DFT results

We ran r²SCAN on r²SCAN+rVV10 geometries on a Si atom (in Cl4Si2; bonded to Cl and Si, and to 3 N of the surface) of reacted Si2Cl6 (split into Cl4Si2 (on N and Si) and 2 × Cl (on Si)) on beta-Si₃N₄ (0001) (clean surface) (coverage 0.67 per nm²) (remark: the surface is metastable, as it has a lower form; other products may be lower) and found that its Bader atomic charge q(Si) in the electronic ground state is 2.17 e, its Bader charge on core-ionised Si, counting the hole's positive charge is 1.40 e and its change in adsorbate Bader electron population from the ground state to the core-hole state (overestimates electron transfer) is 0.89.
We ran r2SCAN on vanadium replacing Si adjacent to interstitial C in 4H-SiC (4H polytype, charge +3, on the Si site with 4 C at 1.88 to 1.89 Å) and found that its ⟨q_Bader⟩ over 2 Si atoms at 3.0 Å from the defect centre is 2.73 e, its ⟨q_Bader⟩ over 2 Si atoms at 3.2 Å from the defect centre is 2.67 e, its ⟨q_Bader⟩ over 2 Si atoms at 3.3 Å from the defect centre is 2.73 e and its ⟨q_Bader⟩ over 2 C atoms at 3.7 Å from the defect centre is -2.73 e.